Computed values

formula & symmetry & case & theory & remark & result \\
\hline
surface-hydroxylated m-ZrO$_2$($\bar{1}$11) (4.5 OH_br/nm²) & - & Co atom (in C12H10Co2O6; bonded to 4 C and Co, and to O of the surface) of reacted dicobalt hexacarbonyl tert-butylacetylene (rearranged), 0.75 nm⁻² coverage & HSE06 ΔSCF on r²SCAN+rVV10 geometries & its lab check passed, but had no case like this; its calibration, in a metal, may not carry over; other products may be lower; less sure for a transition metal in a compound & Co 2p3/2 binding energy (referenced to the vacuum level of the adsorbate-free surface, calibrated to one measured line) 786.14 eV \\
β-gallium oxide & No. 12 & pair made of a F dopant on an O site and a Li dopant on a Ga site ($\mathrm{F_{O}}$–$\mathrm{Li_{Ga}}$), charge -1, on the O site with 3 Ga at 1.84 to 1.94 Å and the Ga site with 4 O at 1.84 to 1.87 Å, atom: F with 1 Li at 1.98 Å, 2 Ga at 2.01 Å and 1 O at 2.56 Å, part of the defect & HSE06 ΔSCF on r²SCAN geometries & such values missed their lab check, which had only other elements & F 1s core-level binding energy shift relative to substitutional F on the O site in charge state +1 -1.42 eV \\
hydroxylated α-cristobalite SiO$_2$(101) (single silanols, 4.9 OH/nm²) & - & band of the bend of OH bonded to Hf and Si (one mode per cell) at the reacting site after the step Hf-O-H* + ZnEt2 → Hf-O-ZnEt* + C2H6 (earlier: HfCl4 binds at O-H and loses Cl as HCl, then H2O replaces the grafted group's Cl with OH, releasing HCl (three times)), 1.6 nm² per periodic cell & rev-vdW-DF2 & not checked against measurements; the product may have lower forms & out-of-plane IR intensity per cell 4.0 km/mol \\
rutile TiO2 with 1 La for Ti and 1 interstitial Li in 16 formula units & - & lowest arrangement found, stress-free, space group P1 & LDA & not checked against measurements; the rutile cell is partly reconstructed; the rutile cell can't hold a distortion that may lower it & computed energy gap 2.01 eV \\